[r2SCAN meta-GGA] MgZr2Ti in P4/mmm, tetragonal: lowest optical phonon frequency at Γ (imaginary shown as negative) = 112.1 cm-1